Relaxed structures from a DFT study of Ga at the coincidence interface of Mo(110) with TiN(001)

They can include metastable forms and reference structures, such as a clean host or a free molecule. Learned potentials proposed many of the starting structures, and made any amorphous part.

A periodic cell (GaMo70N40Ti40), relaxed in r2SCAN with the first 32 atoms held:
151
Lattice="8.1857 0 0 1.819 10.29 0 0 0 22.2019" pbc="T T T"
N 4.09 0.006 18.455
N 6.087 2.063 18.514
N 3.911 8.24 18.514
N 8.182 0.006 18.633
Ti 6.169 0.065 18.627
Ti 4.034 2.012 18.583
Ti 6.021 4.099 18.626
Ti 3.978 6.204 18.626
Ti 5.964 8.291 18.583
Ti 3.829 10.238 18.627
N 2.019 2.012 18.674
Ti 8.172 2.114 18.725
N 4.009 4.093 18.707
N 8.087 4.115 18.713
Ti 1.993 4.153 18.685
N 1.911 6.188 18.713
N 5.989 6.21 18.707
Ti 8.005 6.15 18.685
Ti 1.826 8.189 18.725
N 7.979 8.291 18.674
Mo 4.085 3.926 20.912
Mo 5.914 6.377 20.912
Mo 2.296 1.406 21.02
Mo 7.702 8.897 21.02
Mo 7.676 1.219 21.227
Mo 5.025 1.287 21.184
Mo 6.89 3.856 21.203
Mo 3.109 6.447 21.203
Mo 4.973 9.016 21.184
Mo 2.322 9.084 21.227
Mo 1.296 3.853 21.275
Mo 8.702 6.45 21.275
Mo 4.089 0.007 1.056
Mo 3.175 2.606 1.105
Mo 5.879 2.582 1.092
Mo 2.302 5.148 1.147
Mo 4.998 5.151 1.083
Mo 7.695 5.158 1.148
Mo 4.117 7.723 1.093
Mo 6.821 7.697 1.105
Mo 1.369 0.048 1.15
Mo 0.458 2.555 1.165
Mo 9.538 7.749 1.165
Mo 8.627 10.256 1.15
Mo 2.289 1.29 3.339
Mo 4.995 1.298 3.335
Mo 4.096 3.866 3.341
Mo 6.812 3.874 3.343
Mo 3.183 6.431 3.342
Mo 5.899 6.441 3.341
Mo 5 9.006 3.335
Mo 7.706 9.016 3.339
Mo 7.714 1.295 3.351
Mo 1.358 3.863 3.352
Mo 8.637 6.442 3.353
Mo 2.281 9.01 3.35
Mo 5.918 2.597 5.534
Mo 4.077 7.708 5.534
Mo 1.355 0.014 5.555
Mo 4.088 0.008 5.551
Mo 6.819 0.003 5.555
Mo 0.474 2.577 5.555
Mo 3.18 2.596 5.569
Mo 2.269 5.153 5.566
Mo 4.996 5.152 5.584
Mo 7.724 5.154 5.566
Mo 6.813 7.709 5.568
Mo 9.519 7.73 5.555
Mo 5.097 1.433 7.679
Mo 4.894 8.874 7.676
Mo 2.298 1.282 7.777
Mo 7.745 1.282 7.779
Mo 1.36 3.814 7.803
Mo 4.111 3.911 7.822
Mo 6.918 3.909 7.768
Mo 3.076 6.399 7.769
Mo 5.884 6.396 7.823
Mo 8.633 6.494 7.805
Mo 2.248 9.027 7.779
Mo 7.698 9.026 7.777
Ga 4.086 0.003 9.467
Mo 6.622 0.036 9.976
Mo 8.377 2.399 10.01
Mo 1.629 7.899 10.008
Mo 3.37 10.276 9.977
Mo 3.648 2.386 10.077
Mo 5.798 4.069 10.103
Mo 2.102 4.551 10.134
Mo 7.904 5.742 10.132
Mo 4.199 6.224 10.103
Mo 6.367 7.911 10.066
Ti 4.09 0.005 12.022
N 2.027 -0.001 12.14
N 6.153 0.012 12.141
Ti 6.091 2.067 12.135
Ti 3.91 8.234 12.132
Ti 8.182 0.006 12.194
Ti 1.971 2.089 12.192
N 4.015 2.07 12.181
N 8.132 2.081 12.212
N 1.867 8.222 12.21
N 5.986 8.23 12.175
Ti 8.029 8.213 12.192
N 1.95 4.148 12.302
N 6.034 4.099 12.266
Ti 8.092 4.109 12.268
Ti 3.989 4.153 12.268
Ti 6.011 6.149 12.264
Ti 1.906 6.194 12.264
N 3.967 6.202 12.265
N 8.051 6.153 12.3
N 4.09 0.005 14.236
Ti 6.136 0.013 14.283
N 8.183 0.006 14.315
N 1.995 2.062 14.335
Ti 4.036 2.051 14.302
N 6.088 2.061 14.287
Ti 8.138 2.066 14.326
Ti 1.861 8.236 14.323
N 3.912 8.241 14.286
N 8.004 8.24 14.333
Ti 5.962 8.25 14.3
Ti 3.863 10.289 14.282
Ti 1.956 4.127 14.392
N 3.998 4.12 14.381
Ti 6.039 4.107 14.365
N 8.09 4.122 14.387
N 1.909 6.181 14.387
Ti 3.96 6.194 14.366
N 6.002 6.181 14.38
Ti 8.043 6.175 14.392
N 2.041 0.005 16.449
Ti 4.089 0.006 16.447
N 6.138 0.008 16.449
Ti 8.183 0.006 16.484
Ti 1.992 2.05 16.51
N 4.044 2.059 16.455
Ti 6.096 2.05 16.462
N 8.141 2.059 16.498
N 1.95 4.119 16.546
Ti 3.994 4.113 16.535
N 6.048 4.122 16.509
Ti 8.098 4.109 16.524
Ti 1.9 6.193 16.525
N 3.95 6.181 16.508
Ti 6.004 6.19 16.535
N 8.049 6.184 16.545
N 1.857 8.244 16.498
N 5.955 8.243 16.454
Ti 3.901 8.252 16.461
Ti 8.006 8.253 16.509

A periodic cell (GaMo70N40Ti40), relaxed in r2SCAN with the first 32 atoms held:
151
Lattice="8.1857 0 0 1.819 10.29 0 0 0 22.2019" pbc="T T T"
N 4.09 0.006 18.455
N 6.087 2.063 18.514
N 3.911 8.24 18.514
N 8.182 0.006 18.633
Ti 6.169 0.065 18.627
Ti 4.034 2.012 18.583
Ti 6.021 4.099 18.626
Ti 3.978 6.204 18.626
Ti 5.964 8.291 18.583
Ti 3.829 10.238 18.627
N 2.019 2.012 18.674
Ti 8.172 2.114 18.725
N 4.009 4.093 18.707
N 8.087 4.115 18.713
Ti 1.993 4.153 18.685
N 1.911 6.188 18.713
N 5.989 6.21 18.707
Ti 8.005 6.15 18.685
Ti 1.826 8.189 18.725
N 7.979 8.291 18.674
Mo 4.085 3.926 20.912
Mo 5.914 6.377 20.912
Mo 2.296 1.406 21.02
Mo 7.702 8.897 21.02
Mo 7.676 1.219 21.227
Mo 5.025 1.287 21.184
Mo 6.89 3.856 21.203
Mo 3.109 6.447 21.203
Mo 4.973 9.016 21.184
Mo 2.322 9.084 21.227
Mo 1.296 3.853 21.275
Mo 8.702 6.45 21.275
Mo 1.365 0.018 1.149
Mo 3.175 2.577 1.104
Mo 5.881 2.554 1.091
Mo 2.303 5.117 1.145
Mo 4.997 5.122 1.087
Mo 7.695 5.128 1.149
Mo 4.119 7.693 1.091
Mo 6.82 7.663 1.097
Mo 8.626 10.224 1.149
Mo 5.907 10.27 1.054
Mo 0.456 2.525 1.162
Mo 9.542 7.717 1.165
Mo 2.284 1.238 3.331
Mo 4.993 1.239 3.333
Mo 4.102 3.809 3.342
Mo 6.812 3.813 3.347
Mo 3.188 6.377 3.347
Mo 5.9 6.376 3.345
Mo 5.002 8.942 3.324
Mo 2.286 8.953 3.344
Mo 7.71 8.955 3.328
Mo 7.712 1.241 3.353
Mo 1.36 3.807 3.352
Mo 8.639 6.383 3.352
Mo 9.533 7.646 5.549
Mo 3.173 10.208 5.545
Mo 5.886 10.186 5.505
Mo 8.643 10.188 5.539
Mo 0.457 2.493 5.555
Mo 3.17 2.517 5.563
Mo 5.895 2.486 5.556
Mo 2.294 5.059 5.56
Mo 5.005 5.071 5.591
Mo 7.728 5.066 5.55
Mo 4.091 7.639 5.552
Mo 6.806 7.631 5.572
Mo 4.9 1.052 7.596
Mo 6.912 3.827 7.741
Mo 3.131 6.307 7.74
Mo 8.702 6.387 7.741
Mo 2.263 1.185 7.767
Mo 7.736 1.162 7.765
Mo 1.377 3.738 7.799
Mo 4.145 3.789 7.844
Mo 5.931 6.337 7.837
Mo 4.925 8.839 7.826
Mo 2.262 8.941 7.771
Mo 7.688 8.875 7.787
Ga 5.953 2.175 9.49
Mo 3.414 2.282 9.975
Mo 8.47 2.401 9.995
Mo 3.622 10.114 9.962
Mo 8.407 10.077 9.988
Mo 2.128 4.609 10.097
Mo 7.885 5.975 10.133
Mo 4.096 6.444 10.13
Mo 1.689 7.91 10.058
Mo 6.169 8.263 10.067
Mo 5.832 4.516 10.219
Ti 4.081 0.053 12.043
Ti 0.009 0.045 12.143
N 6.148 0.053 12.141
N 4.009 2.113 12.129
Ti 6.08 2.118 12.058
N 2.033 0.05 12.179
Ti 1.973 2.112 12.199
N 8.134 2.127 12.175
Ti 3.966 4.197 12.236
Ti 8.094 4.172 12.21
N 1.859 8.265 12.243
Ti 3.904 8.305 12.203
N 5.963 8.307 12.229
Ti 7.998 8.256 12.192
N 1.94 4.197 12.277
N 6.018 4.177 12.28
Ti 1.896 6.234 12.303
N 8.034 6.216 12.3
N 3.943 6.26 12.295
Ti 5.995 6.265 12.305
N 4.087 0.048 14.236
Ti 2.038 0.038 14.3
N 8.175 0.046 14.298
Ti 6.133 0.052 14.279
N 1.993 2.099 14.335
Ti 4.036 2.089 14.299
N 6.084 2.097 14.268
Ti 8.129 2.101 14.3
Ti 1.85 8.278 14.349
N 3.903 8.277 14.326
Ti 5.956 8.295 14.326
N 7.997 8.28 14.346
Ti 6.034 4.143 14.351
Ti 1.949 4.159 14.38
N 3.99 4.157 14.366
N 8.084 4.157 14.365
N 1.901 6.216 14.398
Ti 3.951 6.226 14.382
N 5.994 6.214 14.398
Ti 8.036 6.211 14.392
Ti 4.09 0.029 16.442
N 6.136 0.026 16.447
N 2.038 0.026 16.457
Ti 8.177 0.03 16.487
Ti 1.987 2.071 16.504
N 4.042 2.076 16.452
Ti 6.098 2.069 16.468
N 8.136 2.077 16.486
N 1.947 4.136 16.54
Ti 3.994 4.125 16.533
N 6.046 4.136 16.503
Ti 8.093 4.123 16.522
Ti 1.895 6.207 16.524
N 3.947 6.195 16.515
Ti 6.003 6.201 16.537
N 8.046 6.201 16.546
N 1.854 8.263 16.508
Ti 3.895 8.271 16.468
N 5.954 8.26 16.465
Ti 8.007 8.27 16.522

A periodic cell (GaMo69N40Ti40), relaxed in r2SCAN with the first 32 atoms held:
150
Lattice="8.1857 0 0 1.819 10.29 0 0 0 22.2019" pbc="T T T"
N 4.09 0.006 18.455
N 6.087 2.063 18.514
N 3.911 8.24 18.514
N 8.182 0.006 18.633
Ti 6.169 0.065 18.627
Ti 4.034 2.012 18.583
Ti 6.021 4.099 18.626
Ti 3.978 6.204 18.626
Ti 5.964 8.291 18.583
Ti 3.829 10.238 18.627
N 2.019 2.012 18.674
Ti 8.172 2.114 18.725
N 4.009 4.093 18.707
N 8.087 4.115 18.713
Ti 1.993 4.153 18.685
N 1.911 6.188 18.713
N 5.989 6.21 18.707
Ti 8.005 6.15 18.685
Ti 1.826 8.189 18.725
N 7.979 8.291 18.674
Mo 4.085 3.926 20.912
Mo 5.914 6.377 20.912
Mo 2.296 1.406 21.02
Mo 7.702 8.897 21.02
Mo 7.676 1.219 21.227
Mo 5.025 1.287 21.184
Mo 6.89 3.856 21.203
Mo 3.109 6.447 21.203
Mo 4.973 9.016 21.184
Mo 2.322 9.084 21.227
Mo 1.296 3.853 21.275
Mo 8.702 6.45 21.275
Mo 4.09 0.003 1.072
Mo 3.178 2.601 1.119
Mo 5.882 2.577 1.104
Mo 5.003 5.146 1.103
Mo 4.117 7.717 1.104
Mo 6.82 7.693 1.118
Mo 1.372 0.042 1.165
Mo 0.456 2.549 1.178
Mo 2.303 5.139 1.156
Mo 7.699 5.155 1.156
Mo 9.541 7.746 1.178
Mo 8.628 10.251 1.166
Mo 2.287 1.282 3.357
Mo 4.996 1.286 3.359
Mo 7.72 1.284 3.373
Mo 1.369 3.847 3.385
Mo 4.098 3.859 3.363
Mo 6.814 3.859 3.365
Mo 3.189 6.43 3.365
Mo 5.903 6.43 3.367
Mo 8.64 6.429 3.373
Mo 2.275 9.007 3.388
Mo 5.003 8.998 3.36
Mo 7.713 9.005 3.36
Mo 6.79 0.006 5.614
Mo 0.468 2.567 5.579
Mo 3.209 2.555 5.626
Mo 5.922 2.575 5.567
Mo 2.277 5.144 5.591
Mo 4.999 5.142 5.606
Mo 7.724 5.138 5.59
Mo 4.097 7.707 5.585
Mo 6.814 7.698 5.603
Mo 9.538 7.712 5.583
Mo 3.184 10.283 5.587
Mo 5.893 10.274 5.57
Mo 7.757 1.238 7.808
Mo 2.287 1.294 7.806
Ga 5.037 1.304 7.806
Mo 1.349 3.814 7.811
Mo 6.871 3.836 7.795
Mo 4.097 3.889 7.848
Mo 3.115 6.426 7.776
Mo 5.907 6.399 7.843
Mo 8.654 6.45 7.812
Mo 2.271 9.024 7.803
Mo 7.709 8.98 7.791
Mo 4.97 8.979 7.86
Mo 6.45 0.058 9.948
Mo 3.738 2.064 10.027
Mo 8.311 2.464 9.991
Mo 1.609 7.909 10.014
Mo 6.248 8.255 10.038
Mo 3.634 10.135 9.969
Mo 5.742 4.088 10.092
Mo 2.191 4.518 10.093
Mo 7.809 5.804 10.101
Mo 4.253 6.29 10.084
Ti 4.097 0.009 12.036
Ti 8.184 0.01 12.095
Ti 1.991 2.092 12.112
Ti 6.082 2.064 12.105
Ti 8 8.224 12.13
Ti 3.909 8.251 12.124
N 2.035 0.009 12.164
N 6.152 0.012 12.15
N 4.022 2.058 12.179
N 8.138 2.079 12.174
Ti 3.99 4.138 12.202
Ti 8.092 4.118 12.192
Ti 1.897 6.189 12.203
Ti 6.001 6.176 12.214
N 1.853 8.229 12.195
N 5.968 8.255 12.207
N 1.954 4.145 12.263
N 6.033 4.105 12.259
N 3.957 6.21 12.256
N 8.035 6.167 12.272
N 4.09 0.011 14.236
Ti 2.037 0.005 14.264
Ti 6.142 0.016 14.266
N 8.18 0.009 14.279
N 1.996 2.066 14.309
Ti 4.034 2.051 14.274
N 6.09 2.062 14.275
Ti 8.141 2.066 14.282
Ti 6.035 4.109 14.34
Ti 3.956 6.197 14.346
Ti 1.857 8.242 14.297
N 3.906 8.246 14.284
N 8.002 8.243 14.314
Ti 5.958 8.259 14.295
Ti 1.956 4.129 14.354
N 3.995 4.123 14.352
N 8.088 4.124 14.351
N 1.905 6.183 14.355
N 5.998 6.184 14.357
Ti 8.037 6.179 14.362
N 2.039 0.009 16.441
Ti 4.087 0.01 16.438
N 6.139 0.008 16.439
N 4.042 2.062 16.443
N 5.955 8.244 16.449
Ti 8.183 0.01 16.481
Ti 1.986 2.055 16.507
Ti 6.101 2.054 16.456
N 8.14 2.06 16.477
N 1.949 4.12 16.527
Ti 3.992 4.115 16.53
N 6.047 4.123 16.495
Ti 8.098 4.111 16.509
Ti 1.898 6.192 16.508
N 3.949 6.181 16.497
Ti 6.005 6.188 16.531
N 8.048 6.185 16.529
N 1.857 8.246 16.483
Ti 3.897 8.252 16.456
Ti 8.011 8.251 16.51

A periodic cell (GaMo69N40Ti40), relaxed in r2SCAN with the first 32 atoms held:
150
Lattice="8.1857 0 0 1.819 10.29 0 0 0 22.2019" pbc="T T T"
N 4.09 0.006 18.455
N 6.087 2.063 18.514
N 3.911 8.24 18.514
N 8.182 0.006 18.633
Ti 6.169 0.065 18.627
Ti 4.034 2.012 18.583
Ti 6.021 4.099 18.626
Ti 3.978 6.204 18.626
Ti 5.964 8.291 18.583
Ti 3.829 10.238 18.627
N 2.019 2.012 18.674
Ti 8.172 2.114 18.725
N 4.009 4.093 18.707
N 8.087 4.115 18.713
Ti 1.993 4.153 18.685
N 1.911 6.188 18.713
N 5.989 6.21 18.707
Ti 8.005 6.15 18.685
Ti 1.826 8.189 18.725
N 7.979 8.291 18.674
Mo 4.085 3.926 20.912
Mo 5.914 6.377 20.912
Mo 2.296 1.406 21.02
Mo 7.702 8.897 21.02
Mo 7.676 1.219 21.227
Mo 5.025 1.287 21.184
Mo 6.89 3.856 21.203
Mo 3.109 6.447 21.203
Mo 4.973 9.016 21.184
Mo 2.322 9.084 21.227
Mo 1.296 3.853 21.275
Mo 8.702 6.45 21.275
Mo 4.09 0.002 1.07
Mo 3.178 2.597 1.117
Mo 5.884 2.572 1.108
Mo 4.998 5.143 1.099
Mo 4.123 7.716 1.103
Mo 6.822 7.691 1.118
Mo 1.369 0.042 1.168
Mo 0.464 2.549 1.178
Mo 2.306 5.141 1.154
Mo 7.698 5.154 1.158
Mo 9.544 7.743 1.179
Mo 8.629 10.251 1.163
Mo 2.3 1.269 3.38
Mo 4.995 1.285 3.365
Mo 7.723 1.282 3.375
Mo 1.363 3.846 3.373
Mo 4.099 3.854 3.364
Mo 6.811 3.855 3.366
Mo 3.183 6.43 3.378
Mo 5.901 6.423 3.358
Mo 8.645 6.426 3.371
Mo 2.29 8.995 3.371
Mo 5.006 8.997 3.359
Mo 7.71 9.005 3.351
Mo 6.84 0.005 5.555
Mo 0.465 2.562 5.586
Mo 3.189 2.572 5.612
Mo 5.901 2.567 5.584
Mo 2.284 5.13 5.587
Mo 5 5.13 5.608
Mo 7.729 5.127 5.585
Mo 4.096 7.706 5.581
Mo 6.802 7.687 5.573
Mo 9.514 7.731 5.603
Mo 3.2 10.283 5.595
Mo 5.94 10.257 5.638
Mo 7.71 1.215 7.808
Mo 2.281 1.275 7.802
Mo 1.338 3.789 7.817
Mo 4.104 3.885 7.849
Mo 6.885 3.857 7.783
Mo 3.111 6.402 7.779
Mo 5.923 6.421 7.83
Mo 8.679 6.426 7.802
Mo 2.283 9 7.814
Ga 7.705 8.992 7.757
Mo 5.021 1.341 7.882
Mo 4.93 8.943 7.865
Mo 6.37 0.129 9.993
Mo 3.728 2.04 10.03
Mo 8.339 2.427 9.99
Mo 1.632 7.86 9.987
Mo 6.29 8.315 10.038
Mo 3.576 10.151 9.954
Mo 5.744 4.054 10.085
Mo 2.176 4.535 10.084
Mo 7.794 5.814 10.094
Mo 4.283 6.289 10.071
Ti 4.077 0.015 12.054
Ti 8.177 0.014 12.083
Ti 1.991 2.09 12.11
Ti 6.085 2.067 12.11
Ti 8.007 8.223 12.13
Ti 3.9 8.254 12.116
N 2.023 0.012 12.166
N 6.147 0.023 12.164
N 4.023 2.062 12.204
N 8.143 2.085 12.185
Ti 3.99 4.143 12.202
Ti 8.097 4.125 12.194
Ti 1.904 6.197 12.187
N 3.962 6.211 12.245
Ti 6.002 6.186 12.199
N 1.847 8.236 12.191
N 5.965 8.263 12.193
N 1.957 4.147 12.258
N 6.034 4.109 12.253
N 8.038 6.17 12.264
N 4.086 0.013 14.24
Ti 2.032 0.008 14.273
Ti 6.138 0.021 14.268
N 8.178 0.013 14.277
N 1.993 2.069 14.309
Ti 4.037 2.056 14.292
N 6.089 2.066 14.278
Ti 8.139 2.071 14.296
Ti 6.035 4.115 14.336
N 8.089 4.128 14.349
Ti 3.957 6.199 14.343
Ti 1.853 8.245 14.298
N 3.904 8.248 14.278
N 7.997 8.245 14.31
Ti 5.955 8.258 14.29
Ti 1.958 4.131 14.354
N 3.996 4.128 14.35
N 1.906 6.187 14.35
N 5.998 6.187 14.351
Ti 8.037 6.18 14.355
N 2.038 0.01 16.442
Ti 4.088 0.01 16.437
N 6.138 0.009 16.439
N 4.041 2.063 16.449
N 5.953 8.244 16.446
Ti 8.18 0.009 16.483
Ti 1.986 2.057 16.51
Ti 6.1 2.056 16.458
N 8.139 2.061 16.481
N 1.948 4.122 16.526
Ti 3.991 4.119 16.527
N 6.047 4.125 16.494
Ti 8.098 4.114 16.506
Ti 1.897 6.194 16.508
N 3.949 6.183 16.495
Ti 6.005 6.19 16.529
N 8.047 6.187 16.527
N 1.856 8.248 16.483
Ti 3.895 8.252 16.456
Ti 8.009 8.251 16.506

A periodic cell (GaMo69N40Ti40), relaxed in r2SCAN with the first 32 atoms held:
150
Lattice="8.1857 0 0 1.819 10.29 0 0 0 22.2019" pbc="T T T"
N 4.09 0.006 18.455
N 6.087 2.063 18.514
N 3.911 8.24 18.514
N 8.182 0.006 18.633
Ti 6.169 0.065 18.627
Ti 4.034 2.012 18.583
Ti 6.021 4.099 18.626
Ti 3.978 6.204 18.626
Ti 5.964 8.291 18.583
Ti 3.829 10.238 18.627
N 2.019 2.012 18.674
Ti 8.172 2.114 18.725
N 4.009 4.093 18.707
N 8.087 4.115 18.713
Ti 1.993 4.153 18.685
N 1.911 6.188 18.713
N 5.989 6.21 18.707
Ti 8.005 6.15 18.685
Ti 1.826 8.189 18.725
N 7.979 8.291 18.674
Mo 4.085 3.926 20.912
Mo 5.914 6.377 20.912
Mo 2.296 1.406 21.02
Mo 7.702 8.897 21.02
Mo 7.676 1.219 21.227
Mo 5.025 1.287 21.184
Mo 6.89 3.856 21.203
Mo 3.109 6.447 21.203
Mo 4.973 9.016 21.184
Mo 2.322 9.084 21.227
Mo 1.296 3.853 21.275
Mo 8.702 6.45 21.275
Mo 4.092 0.006 1.07
Mo 3.175 2.605 1.121
Mo 5.881 2.581 1.103
Mo 5 5.148 1.101
Mo 4.117 7.722 1.105
Mo 6.818 7.698 1.119
Mo 1.37 0.045 1.167
Mo 0.453 2.551 1.175
Mo 2.301 5.144 1.156
Mo 7.698 5.16 1.159
Mo 9.54 7.749 1.179
Mo 8.628 10.253 1.164
Mo 2.285 1.288 3.362
Mo 4.992 1.291 3.362
Mo 7.715 1.294 3.377
Mo 1.357 3.859 3.37
Mo 4.097 3.86 3.359
Mo 6.802 3.87 3.378
Mo 3.189 6.434 3.359
Mo 5.902 6.437 3.361
Mo 8.633 6.441 3.368
Mo 2.279 9.009 3.376
Mo 5.005 9.006 3.364
Mo 7.721 9.006 3.375
Mo 1.367 0.016 5.594
Mo 4.09 0.011 5.578
Mo 6.806 0.005 5.598
Mo 0.457 2.571 5.588
Mo 3.19 2.579 5.608
Mo 5.903 2.572 5.586
Mo 2.258 5.132 5.551
Mo 7.714 5.149 5.583
Mo 4.979 5.162 5.634
Mo 1.381 7.711 5.608
Mo 4.11 7.729 5.567
Mo 6.814 7.717 5.602
Mo 2.288 1.293 7.8
Mo 5.017 1.309 7.847
Mo 7.733 1.281 7.809
Mo 1.358 3.856 7.807
Mo 4.105 3.85 7.838
Mo 6.889 3.881 7.787
Ga 3.116 6.414 7.753
Mo 8.64 6.489 7.81
Mo 4.951 8.933 7.85
Mo 7.704 8.997 7.797
Mo 2.259 9.051 7.809
Mo 5.9 6.393 7.854
Mo 6.406 0.136 9.973
Mo 3.738 2.036 10.031
Mo 8.359 2.441 9.999
Mo 1.606 7.908 9.985
Mo 6.256 8.28 10.034
Mo 3.619 10.151 9.965
Mo 5.72 4.049 10.07
Mo 2.213 4.515 10.104
Mo 7.824 5.789 10.08
Mo 4.228 6.271 10.107
Ti 4.091 0.01 12.049
Ti 8.186 0.008 12.091
Ti 2.001 2.086 12.118
Ti 6.091 2.063 12.118
Ti 8.004 8.221 12.112
Ti 3.908 8.254 12.11
N 2.031 0.01 12.172
N 6.152 0.013 12.169
N 4.032 2.054 12.201
N 8.151 2.078 12.187
Ti 4 4.13 12.209
N 6.039 4.102 12.25
Ti 8.101 4.117 12.19
Ti 1.905 6.195 12.196
N 3.97 6.212 12.24
Ti 6.006 6.168 12.207
N 1.853 8.231 12.184
N 5.97 8.254 12.2
N 1.964 4.142 12.262
N 8.045 6.162 12.253
N 4.091 0.008 14.241
Ti 2.038 0.003 14.274
Ti 6.143 0.013 14.273
N 8.183 0.008 14.279
N 1.998 2.065 14.312
Ti 4.041 2.051 14.297
N 6.094 2.062 14.28
Ti 8.144 2.064 14.295
Ti 6.042 4.11 14.343
N 8.094 4.124 14.348
Ti 3.966 6.198 14.325
Ti 8.039 6.177 14.344
Ti 1.854 8.243 14.29
N 3.908 8.245 14.277
N 8.004 8.24 14.309
Ti 5.962 8.255 14.29
Ti 1.961 4.128 14.356
N 4.001 4.124 14.352
N 1.91 6.183 14.351
N 6.001 6.183 14.355
N 2.04 0.007 16.442
Ti 4.089 0.007 16.438
N 6.14 0.006 16.442
N 4.044 2.062 16.45
N 5.956 8.242 16.447
Ti 8.183 0.007 16.483
Ti 1.988 2.055 16.509
Ti 6.103 2.054 16.456
N 8.141 2.06 16.482
N 1.951 4.12 16.526
Ti 3.994 4.118 16.527
N 6.049 4.123 16.496
Ti 8.1 4.112 16.508
Ti 1.899 6.193 16.508
N 3.95 6.182 16.491
Ti 6.006 6.189 16.528
N 8.049 6.184 16.522
N 1.859 8.245 16.479
Ti 3.897 8.249 16.458
Ti 8.012 8.248 16.509

A periodic cell (GaMo69N40Ti40), relaxed in r2SCAN with the first 32 atoms held:
150
Lattice="8.1857 0 0 1.819 10.29 0 0 0 22.2019" pbc="T T T"
N 4.09 0.006 18.455
N 6.087 2.063 18.514
N 3.911 8.24 18.514
N 8.182 0.006 18.633
Ti 6.169 0.065 18.627
Ti 4.034 2.012 18.583
Ti 6.021 4.099 18.626
Ti 3.978 6.204 18.626
Ti 5.964 8.291 18.583
Ti 3.829 10.238 18.627
N 2.019 2.012 18.674
Ti 8.172 2.114 18.725
N 4.009 4.093 18.707
N 8.087 4.115 18.713
Ti 1.993 4.153 18.685
N 1.911 6.188 18.713
N 5.989 6.21 18.707
Ti 8.005 6.15 18.685
Ti 1.826 8.189 18.725
N 7.979 8.291 18.674
Mo 4.085 3.926 20.912
Mo 5.914 6.377 20.912
Mo 2.296 1.406 21.02
Mo 7.702 8.897 21.02
Mo 7.676 1.219 21.227
Mo 5.025 1.287 21.184
Mo 6.89 3.856 21.203
Mo 3.109 6.447 21.203
Mo 4.973 9.016 21.184
Mo 2.322 9.084 21.227
Mo 1.296 3.853 21.275
Mo 8.702 6.45 21.275
Mo 3.181 2.597 1.119
Mo 5.881 2.571 1.105
Mo 5.005 5.141 1.101
Mo 4.12 7.713 1.103
Mo 6.824 7.691 1.117
Mo 5.91 10.288 1.07
Mo 1.375 0.039 1.164
Mo 0.461 2.546 1.179
Mo 2.307 5.136 1.155
Mo 7.7 5.149 1.157
Mo 9.545 7.741 1.176
Mo 8.631 10.248 1.166
Mo 2.296 1.27 3.364
Mo 5.003 1.279 3.367
Mo 7.723 1.277 3.38
Mo 1.372 3.84 3.37
Mo 6.814 3.846 3.363
Mo 4.097 3.853 3.377
Mo 3.198 6.417 3.361
Mo 5.905 6.424 3.357
Mo 8.643 6.425 3.361
Mo 2.292 8.999 3.366
Mo 5.02 8.985 3.376
Mo 7.715 9.002 3.357
Mo 7.714 5.104 5.538
Mo 1.38 7.733 5.535
Mo 0.47 2.539 5.583
Mo 3.203 2.555 5.609
Mo 5.909 2.551 5.592
Mo 2.263 5.142 5.607
Mo 5.004 5.128 5.604
Mo 4.111 7.697 5.584
Mo 6.842 7.681 5.64
Mo 3.198 10.273 5.601
Mo 5.92 10.273 5.589
Mo 8.634 10.271 5.608
Ga 8.675 6.43 7.672
Mo 2.291 1.248 7.805
Mo 7.741 1.234 7.812
Mo 1.373 3.773 7.81
Mo 4.104 3.876 7.847
Mo 6.929 3.877 7.794
Mo 3.139 6.378 7.784
Mo 2.255 8.967 7.812
Mo 7.701 8.98 7.832
Mo 5.048 1.322 7.861
Mo 5.916 6.374 7.85
Mo 4.968 8.923 7.854
Mo 6.386 0.155 9.969
Mo 3.741 2.043 10.031
Mo 8.355 2.435 9.996
Mo 1.585 7.798 10.024
Mo 3.594 10.139 9.96
Mo 5.732 4.066 10.075
Mo 2.215 4.505 10.081
Mo 7.823 5.999 10.105
Mo 4.267 6.307 10.067
Mo 6.208 8.311 10.063
Ti 4.078 0.027 12.071
Ti 8.172 0.016 12.098
Ti 1.987 2.092 12.118
Ti 6.083 2.073 12.115
Ti 7.989 8.248 12.146
Ti 3.896 8.257 12.134
N 2.018 0.015 12.17
N 6.141 0.028 12.171
N 4.021 2.067 12.205
N 8.141 2.087 12.185
Ti 3.986 4.145 12.185
N 6.029 4.115 12.241
Ti 8.091 4.132 12.163
Ti 1.904 6.193 12.192
Ti 5.992 6.19 12.203
N 8.024 6.172 12.241
N 1.843 8.237 12.183
N 5.957 8.272 12.224
N 1.95 4.151 12.263
N 3.956 6.214 12.253
N 4.082 0.018 14.25
Ti 2.028 0.013 14.279
Ti 6.137 0.023 14.279
N 8.176 0.016 14.279
N 1.989 2.073 14.31
Ti 4.033 2.062 14.299
N 6.087 2.071 14.276
Ti 8.137 2.077 14.289
N 3.992 4.13 14.349
Ti 6.034 4.119 14.333
N 8.085 4.13 14.34
N 1.901 6.191 14.348
Ti 3.952 6.199 14.343
Ti 8.032 6.18 14.338
Ti 1.85 8.249 14.308
N 7.995 8.247 14.312
N 3.9 8.251 14.286
Ti 5.952 8.262 14.303
Ti 1.952 4.133 14.356
N 5.995 6.19 14.353
N 2.036 0.012 16.446
Ti 4.086 0.013 16.439
N 6.137 0.011 16.444
N 4.04 2.067 16.45
Ti 8.18 0.011 16.482
Ti 1.984 2.061 16.507
Ti 6.098 2.059 16.456
N 8.137 2.065 16.48
N 1.946 4.124 16.525
Ti 3.99 4.121 16.532
N 6.046 4.127 16.492
Ti 8.096 4.115 16.511
Ti 1.895 6.195 16.508
N 3.947 6.185 16.496
Ti 6.004 6.189 16.53
N 8.046 6.188 16.52
N 1.855 8.248 16.483
N 5.952 8.246 16.452
Ti 3.893 8.253 16.455
Ti 8.008 8.253 16.504
